DFT results

## strontium calcium titanium oxide SrCaTi2O6 (I-42m)
LDA results
lowest optical phonon at the zone centre (negative if imaginary): -77.36 cm⁻¹
mean electronic relative permittivity: 6.377
long-wavelength refractive index (mean over directions): 2.525
birefringence (extraordinary less ordinary index): 0.012

## calcium cadmium arsenide CaCd2As2 (P-3m1), +3% isotropic strain within the (0001) plane
LAK results
remark: doubtful: the result may have an error that comes from the set-up or the analysis
lowest optical phonon at the zone centre (negative if imaginary): -87.49 cm⁻¹

## Bi4Te2Se (R-3m)
PET-OMAD-S+D3(BJ) (machine-learned potential) results
lowest optical phonon at the zone centre (negative if imaginary): 37.51 cm⁻¹

## K2NaFeF6 (Fm-3m), on the lattice of Rb2NaFeF6
PBE results
lowest optical phonon at the zone centre (negative if imaginary): -49.36 cm⁻¹

## indium gallium phosphide InGaP2 (P-4m2), cell parameters taken from InGaAs2
MACE-MPA-0 (machine-learned potential) results
lowest optical phonon at the zone centre (negative if imaginary): 88.28 cm⁻¹

## hexagonal-diamond Ge (P63/mmc), +2.4% biaxial strain in the (0001) plane
rev-vdW-DF2 results
lowest optical phonon at the zone centre (negative if imaginary): 47.14 cm⁻¹

## 1T-PtS2 (P-3m1), cell parameters taken from PtSe2
LDA results
lowest optical phonon at the zone centre (negative if imaginary): 256.2 cm⁻¹

## MoSe2, sheet, +1.2% uniaxial strain in its plane, at right angles to a shortest lattice vector
GFN1-xTB (tight binding) results
lowest optical phonon at the zone centre (negative if imaginary): 138.2 cm⁻¹